Computed values

harmonic transition-state theory on optB88-vdW//rev-vdW-DF2 predicts that the transfer of one bromine atom from adsorbed Al(N(CH3)2)Br2 to the Al/Sc-terminated Al3Sc(111) surface leaving adsorbed Al(N(CH3)2)Br (remark: the same calculation in rev-vdW-DF2 missed its lab check on barriers) has a log10 of the forward rate constant in s⁻¹ (200 °C) of 12.5, a log10 of the forward rate constant in s⁻¹ (300 °C) of 12.7, a log10 of the forward rate constant in s⁻¹ (400 °C) of 12.8, a log10 of the backward rate constant in s⁻¹ (300 °C, per site at unit coverages) of 10.3 and a log10 of the reaction probability per collision from the gas (300 °C) of 0.0. r2SCAN-D4//PBE0-D3(BJ) predicts that the gas-phase reaction Al(CH3)2Cp → Al(CH3)2 + Cp (remark: not checked against measurements) has a reaction enthalpy at 298 K of 318.4 kJ/mol. rev-vdW-DF2 gives Mo(N(CH3)2)4 adsorbed on Si-terminated hexagonal MoSi2(10-11) a shortest bond from adsorbate Mo to surface Si of 2.56 Å, a shortest bond from adsorbate N to surface Si of 1.83 Å, a longest Mo-N bond length within the adsorbate of 2.42 Å and a longest C-N bond length within the adsorbate of 1.49 Å. PBE0-D3(BJ) on r2SCAN+rVV10 geometries gives the reaction Si-O + H2O → Si-OH + H-O of one molecule with one Si-O bond in SiOₓ glass (x = 1.5, simulated as Si44O66) (cleavage of one 1.65 Å bond selected for a low-lying TS, attacked Si coordinated to 3 O and 1 Si, departing O to 2 Si, bond angle 121° at that O) (remark: barely checked against measurements; the glass is a bond-switching model; probably about 0.2 eV too low, to judge by coupled cluster on molecules; the highest of 2 saddles) a transition-state energy (relative to the free gas and the empty glass) of 0.72 eV and an activation barrier (from the molecule's lowest state beside the bond) of 1.14 eV. ωB97M-V//r2SCAN+rVV10 with a CCSD(T) cluster correction gives the etch step (*O)2SiF2 + ClF3(g) → (*O)SiF3 + *OClF2 (ClF3 breaking the Si-O back bond) on α-quartz SiO2(0001) with 9.7 F per nm² (1.44 nm² cell) (remark: not checked against measurements; other bonds change too) a reaction energy (from the separated reactants to the product) of 0.45 eV. r2SCAN+rVV10 predicts that the reaction Si-N + H2 → Si-H + H-N of one molecule with one Si-N bond in Si3N4 glass (at one Si–N–Si bridge of 113° chosen for a low-energy transition state and product, scissile bond 1.66 Å, 4 N around the attacked Si, 2 Si around the leaving N) (remark: a learned potential made the glass) has a zero-point correction to the energy of the molecule beside the bond before it reacts (relative to the free gas and the empty glass) of 0.24 eV. rev-vdW-DF2 gives a bilayer of WSSe (S-W-Se from the bottom) on MoSe2 in AbA AbA stacking (bottom-up stacking notation, uppercase anions, strained into a commensurate 1×1 cell) (remark: not checked against measurements; sensitive to the choice of valence shells) an energy relative to AbA BcB stacking of 77.95 meV per unit cell and an interlayer spacing between the facing atomic planes of 3.709 Å. r2SCAN + T-matrix predicts that Cl on O's site in rutile GeO2 (P42/mnm) (charge +1) (remark: not checked against measurements; the defect's scattering is probably a little low; a weak resonance can come from the cell's size; rough, as an atom is too loosely held to be harmonic) has a resonant phonon-scattering frequency of 2.1 THz. ωB97M(2)//PBE0-D3(BJ) gives the gas-phase reaction In(NEtMe)3 → In(NEtMe)2 + NEtMe (remark: not checked against measurements) a bond dissociation enthalpy at 298 K of 238.7 kJ/mol. a collision-limit estimate on ωB97M(2)//PBE0-D3(BJ) predicts that the gas-phase reaction Ga(guan) → Ga + guan (guan: N,N'-diisopropyl-2-dimethylamidoguanidinato) (remark: not checked against measurements) has a log10 of an upper bound on the high-pressure rate constant in s⁻¹ (200 °C) of -23.5, a log10 of an upper bound on the high-pressure rate constant in s⁻¹ (300 °C) of -16.4 and a log10 of an upper bound on the high-pressure rate constant in s⁻¹ (400 °C) of -11.4. r2SCAN+rVV10 gives an unsupported 6-cation-layer ZrO2 (100) slab cleaved from the antipolar Pbca phase (planes indexed in a 10.1 Å × 5.3 Å × 5.1 Å cell, peroxide-type O adatom coverage of 1 per 27 Å² cell on each face) (remark: not checked against measurements) a mean cation Bader charge in cation layer 1 (counted from the surface, mean of both faces) of 2.62 e, a mean cation Bader charge in cation layer 2 (counted from the surface, mean of both faces) of 2.67 e and a mean cation Bader charge in cation layer 3 (counted from the surface, mean of both faces) of 2.68 e. rev-vdW-DF2 gives CH3O* → HCHO* + H* on the Al-terminated RuAl(100) surface (remark: this method missed its lab check; a structure isn't fully relaxed) an activation barrier from the adsorbed reactant of 1.46 eV. HSE06-D3(BJ)//r2SCAN+rVV10 predicts that the ligand transfer F* + GaCl3 → Cl* + GaFCl2, which hands Cl to the added Al atom (originally bonded to 5 F) on α-AlF3(01-12) with one added AlF3 unit (1.92 nm² cell) (remark: not checked against measurements) has an adsorption energy before reaction (negative if bound) of -1.88 eV, a reaction energy (from the separated reactants to the separated products) of 0.65 eV, a reaction energy (from the separated reactants to the adsorbed products, before desorption) of -0.88 eV and a desorption energy of the gaseous product of 1.53 eV. HSE06 on r2SCAN geometries gives an H atom (neighbours In at 1.91 Å (which has 5 O), Ga at 1.95 Å (4 O); nearest O at 1.99 and 2.27 Å) at interstitial H (charge 0; as H on metal; nearest metals In at 1.9 Å, Ga at 2.0 Å, Zn at 2.4 Å, In at 3.5 Å and Zn at 3.6 Å) in amorphous oxide with a metal composition of In:Ga:Zn = 3:1:1 (remark: a learned potential made the glass; the structure isn't a minimum in HSE06; this form is never the stable one in HSE06) an isotropic ¹H hyperfine coupling of 675 MHz, a principal ¹H hyperfine value (smallest in size) of 671 MHz, a principal ¹H hyperfine value (middle in size) of 675 MHz and a principal ¹H hyperfine value (largest in size) of 681 MHz. harmonic transition-state theory on optB88-vdW//rev-vdW-DF2 predicts that *CH3 → *CH2 + *H on the Al/Co-terminated CoAl(110) facet (remark: the same calculation in rev-vdW-DF2 missed its lab check on barriers) has a log10 of the forward rate constant in s⁻¹ (200 °C) of 9.4, a log10 of the forward rate constant in s⁻¹ (300 °C) of 10.1, a log10 of the forward rate constant in s⁻¹ (400 °C) of 10.6 and a log10 of the backward rate constant in s⁻¹ (300 °C, per site at unit coverages) of 8.3. LAK on r2SCAN geometries gives a Ga atom (with a share of the trapped electrons; neighbours O at 1.89, 1.98, 2.03 and 2.04 Å; nearest metal Ga at 2.45 Å; 1.5 Å from the defect) at an O vacancy (charge 0; the missing O was bonded to 3 Ga; nearest metals Ga at 1.4 Å, Ga at 1.5 Å, Ga at 2.3 Å, Ga at 3.2 Å and Ga at 3.6 Å) in amorphous Ga2O3 (remark: such values missed their lab check; a learned potential made the glass) a quadrupole coupling C_Q of ⁷¹Ga of -24.9 MHz and a field-gradient asymmetry η of 0.73. transition-state theory with Eckart tunneling on r2SCAN-D4//ωB97X-D3(BJ) predicts that the gas-phase reaction Ru(dmbd)(CO)2 + cyclo[NHSiH2NHSiH2] → RuH(cyclo[NSiH2NHSiH2])(dmbd)(CO)2 (second reactant: a molecular model of a silazane ring of two Si; surface modeled: silicon nitride; dmbd: 2,3-dimethylbutadiene) (remark: not checked against measurements; the pair has a much lower bound form, so the molecule may stay on the site instead; a structure keeps a stray imaginary mode; part of the path wasn't followed, so the barrier may be higher) has a log10 of the rate constant in cm³ molecule⁻¹ s⁻¹ (100 °C, high-pressure limit) of -23.5, a log10 of the rate constant in cm³ molecule⁻¹ s⁻¹ (200 °C, high-pressure limit) of -21.8, a log10 of the rate constant in cm³ molecule⁻¹ s⁻¹ (300 °C, high-pressure limit) of -20.7 and a log10 of the rate constant in cm³ molecule⁻¹ s⁻¹ (400 °C, high-pressure limit) of -19.9. HISS predicts that the point defect Ir_{Ga} in CuAu-type In0.5Ga0.5As (spin state with total moment 1 μB for defect charge +1 and 2 μB for defect charge 0) (remark: the spin is unsure; such values missed their lab check) has a vertical emission energy if radiative (electron capture at charge +1) of 0.37 eV, a vertical photoionization energy (electron release from charge 0) of 0.73 eV, a vertical emission energy if radiative (hole capture at charge 0) of 0.21 eV and a vertical photoionization energy (hole release from charge +1) of 0.57 eV. HSE06 on r2SCAN geometries gives an In atom (neighbours O at 2.16, 2.17, 2.18, 2.19, 2.21 and 2.21 Å; nearest metal Ga at 2.96 Å; 3.85 Å from the defect) at interstitial H (charge 0; as H on metal; nearest metals Zn at 1.8 Å, Zn at 2.3 Å, In at 3.2 Å, Ga at 3.2 Å and In at 3.3 Å) in InGaZnO4 in the amorphous phase (remark: a learned potential made the glass; the structure isn't a minimum in HSE06; this form is never the stable one in HSE06) a net s spin on the atom (in its PAW sphere) of -0.001 electrons, a net p spin on the atom (in its PAW sphere) of -0.001 electrons and a net d spin on the atom (in its PAW sphere) of 0.000 electrons. optB88-vdW//rev-vdW-DF2 gives an adlayer of atomic Si on Si-terminated NbSi2(10-12) (1.53 nm² cell) (remark: not checked against measurements; the surface itself rearranges) a mean formation energy per adsorbate (2.0 per nm², against SiH4(g) and H2(g)) of -0.31 eV, a mean formation energy per adsorbate (3.9 per nm², against SiH4(g) and H2(g)) of -0.27 eV and a mean formation energy per adsorbate (5.9 per nm², against SiH4(g) and H2(g)) of -0.26 eV. r2SCAN+rVV10 predicts that the reaction Cu* + Al(CH3)3(g) → [1 Al in Cu's place, with 1 CH3 adsorbed]* + Cu(CH3)2(g) at a top Cu atom (originally bonded to 3 O) on bare CuO(111) (1.39 nm² cell) (remark: not checked against measurements; a state may be metastable; electrons also move or pair; r2SCAN+rVV10 distorts this crystal's cell) has a reaction energy of the conversion of -1.25 eV. PBE0-D3(BJ)//ωB97X-D3(BJ) gives the gas-phase dissociative ionization e⁻ + IrMeF2 → IrMeF + F⁺ + 2 e⁻ (remark: not checked against measurements; a ground state's spin is unsure) a thermochemical threshold energy at 0 K of 21.95 eV. hybrid DFT (HSE06) predicts that V_{Ga}–O_{As} in zinc-blende GaAs (charge -1, spin 1/2, about Cs symmetry, nucleus: Ga with 4 As at 2.46 to 2.50 Å, 2.47 Å from the atom with the most spin, mean of 2 alike) (remark: the isotropic part lacks core polarization) has a principal ⁶⁹Ga hyperfine value (smallest in size) of 21.6 MHz, a principal ⁶⁹Ga hyperfine value (middle in size) of 24.5 MHz and a principal ⁶⁹Ga hyperfine value (largest in size) of 57.7 MHz. ωB97M-V//ωB97X-D3(BJ) predicts that the gas-phase ion-pair formation e⁻ + ZrEtCl → ZrEt⁺ (rearranged) + Cl⁻ + e⁻ (remark: not checked against measurements; a ground state's spin is unsure) has a thermochemical threshold energy at 0 K of 7.46 eV. LDA on r2SCAN+rVV10 geometries predicts that a freestanding Hf0.5Zr0.5O2 membrane with (100) faces and 6 cation layers, derived from the polar oIII polymorph (Pca2_1) (polar axis c, Hf and Zr in alternate planes, 1×2 cell, bare, doped with 2 N for O and 1 O vacancy per 51 Å² cell, dopants in the middle layers) (remark: not checked against measurements; the doped film is only metastable) has a solution energy (taking up NH3 and giving off H2O) of 3.127 eV per N. ωB97M-V//ωB97X-D3(BJ) predicts that the gas-phase ion-pair formation e⁻ + GeF4(SMe2) → GeF3(SMe2)⁺ + F⁻ + e⁻ (remark: not checked against measurements) has a thermochemical threshold energy at 0 K of 8.48 eV. rev-vdW-DF2 predicts that SiHCl* → SiH* + Cl* on the Si-terminated TaSi2(10-12) surface (remark: this method missed its lab check) has an activation barrier from the adsorbed reactant of 0.67 eV. HISS gives a dangling bond of C3≡Si• type near the Al2O3/4H-SiC(0001) interface (0.9 Å into the 4H-SiC from interface 1, the Si face, (0001), of 4H-SiC against Al2O3, total charge +1, reaction: among the atoms of Si-H + H in a bond of the channel, a step that breaks C-H, Si-H and Al-O and forms O-H) (remark: one path at one site in one model; an end point may not be fully relaxed; the path dips below its end; not checked against measurements) an energy of the final state relative to the neutral dangling bond alone, H2 in the gas and a hole at the valence edge of 4H-SiC of -3.15 eV. hybrid DFT (HSE06) gives the point defect Br_{Te} in rhombohedral GeTe a distance from the Br atom to its nearest neighbour, Ge (charge +1) of 2.92 Å and a displacement of the Br atom from the lattice site (charge +1) of 0.20 Å. r2SCAN on HSE06 geometries gives Co on Si's site in 4H-SiC (P63mc) (4H polytype, charge -1, spin 2, on the hexagonal site of Si, about Cs symmetry, nucleus: C with 3 Si at 1.84 to 1.85 Å and 1 Co at 2.00 Å, 2.0 Å from the atom with the most spin) (remark: the ground state is unsure) a net spin on the atom (in its Voronoi cell) of 0.182 electrons. RPBE//r2SCAN+rVV10 predicts that initially bare NiO(100), after replacing 0.7 O per nm² by 2 Cl each (1.38 nm² cell) has a shift of the vacuum level from the unmodified surface (against the potential deep in the slab) of 0.70 eV. rev-vdW-DF2 predicts that CH3CH(CH3)NCH2 adsorbed on Ni(111) has a shortest bond from adsorbate C to surface Ni of 1.94 Å, a shortest bond from adsorbate N to surface Ni of 1.92 Å, a longest C-N bond length within the adsorbate of 1.49 Å and a C-C bond length within the adsorbate of 1.53 Å.